Simulation summary

MoRh2Zn2 (space group Cmmm) / r2SCAN / molybdenum 4d density of states at the Fermi energy per eV per molybdenum atom: 0.81 / rhodium 4d density of states at the Fermi energy per eV per rhodium atom: 0.46 / zinc 3d density of states at the Fermi energy per eV per zinc atom: 0.008
Ba6Ag5Ga (space group Immm) / r2SCAN / free-carrier plasma energy without interband screening: 2.91 eV / smallest eigenvalue of the unscreened plasma frequency tensor: 2.59 eV / lowest plasmon energy: 6.67 eV / absorptance averaged over the solar spectrum in the opaque limit: 47 % / visible transmittance T_vis at a film thickness of 10 nm: 44 % / width of the hyperbolic region: 0.00 eV
Ca2Mg3Pt2Sn (space group Cm) / r2SCAN / heat of formation: -0.75 eV atom⁻¹
chalcostibite CuSbS2 (space group Pnma) / r2SCAN+rVV10 / mean Bader effective charge QB of Cu: 0.56 e / mean Bader effective charge QB of Sb: 1.15 e / mean Bader effective charge QB of S: -0.86 e
Ca3LaB24 (space group Cmmm) / r2SCAN / (ρλ)_max (worst transport axis): 76.1 ×10⁻¹⁶ Ω m²
Sc6Ir5Cu (space group Immm) / r2SCAN / DOS at EF with SOC: 0.39 per eV per atom / E_coh (SOC): 5.97 eV atom⁻¹
SrLa2In2 (space group P4/mbm) / r2SCAN / n(In 5p) per atom summed over filled states: 2.5 / centroid of the occupied In 5p PDOS (EF = 0): -1.01 eV
Ni7PtAs2 (space group I4/mmm) / r2SCAN / max. atomic-sphere spin moment ms: 0.56 μ_B
Y2Rh2Al3 (space group C2/m) / r2SCAN / CIE L*: 75 / CIELAB red-green coordinate a*: 5 / CIELAB yellow-blue coordinate b*: 4 / CIELAB chroma C*: 6
Ba2MnO3 (space group C2/c) / r2SCAN+U / max. atomic-sphere spin moment ms: 3.85 μ_B / min E(other magnetic orders) − min E(altermagnetic orders): -2.7 meV per magnetic atom
LaRhIr2B (space group P4/mmm) / r2SCAN / B0: 199 GPa
Hf4C2PS (space group P-6m2) / r2SCAN / n(S 3p) per atom summed over filled states: 4.6 / centroid of the occupied S 3p PDOS (EF = 0): -5.39 eV
ScPaTe4 (space group C2/m) / r2SCAN+rVV10 shifted to the HSE06 gap / refractive index nearly perpendicular to (100) at a wavelength of 589 nm: 3.41 / refractive index n along [010] at λ = 589 nm: 4.21 / 589 nm refractive index for polarization 3° off the c-axis: 4.36
TiPd2Cu (space group Pmmn) / r2SCAN / average Bader volume of Ti: 9.5 Å3 / average Bader volume of Pd: 17.3 Å3 / average Bader volume of Cu: 12.4 Å3
Li2SrZn2Ge2 (space group R-3m) / r2SCAN / CIE L*: 72 / CIELAB red-green coordinate a*: -2 / CIELAB yellow-blue coordinate b*: 2 / CIELAB chroma C*: 3
Ba3WP4 (space group Pbca) / r2SCAN+rVV10 / computed smallest same-k valence-to-conduction gap with SOC: 1.07 eV
Y3NiAl3 (space group C2/m) / r2SCAN / electric field gradient Vzz at Ni: 1.60 ×10²¹ V/m² / EFG asymmetry (Ni): 0.44 / abs(CQ) for Ni: 6.28 MHz / Ni NQR frequency ν_NQR (highest line): 3.24 MHz
Np2Se5 (space group P42/nmc), 237Np Mössbauer resonance / r2SCAN / chemical isomer shift of neptunium with respect to NpAl2: 19 mm/s
Hf4BTe5 (space group C2/m) / r2SCAN+rVV10 / average Bader volume of Hf: 14.5 Å3 / average Bader volume of B: 18.7 Å3 / average Bader volume of Te: 34.3 Å3
NaNiIrF6 (space group P-31c) / r2SCAN+U / computed Eg^dir: 2.86 eV / computed band gap with SOC: 2.51 eV
Y6Pd5Sn (space group Cmmm) / r2SCAN / yttrium 4d density of states at the Fermi energy per eV per yttrium atom: 0.70 / palladium 4d density of states at the Fermi energy per eV per palladium atom: 0.20 / tin 5s density of states at the Fermi energy per eV per tin atom: 0.035 / tin 5p density of states at the Fermi energy per eV per tin atom: 0.56
ZnSn2Se4 (space group C2) / r2SCAN+rVV10 / effective mass of electrons: 0.26 m0
Fr2LiAlBi2 (space group Ibam) / r2SCAN+rVV10 / abs(CQ) for Bi: 317 MHz / Bi NQR frequency ν_NQR (highest line): 52.7 MHz
La2PbSb (space group Cmcm) / r2SCAN+rVV10 / volume-normalized absorption cross section of a small nanosphere in water (400–700 nm): 13 μm²/μm³ / volume-normalized absorption cross section of a small nanosphere in water (700–1350 nm): 5.5 μm²/μm³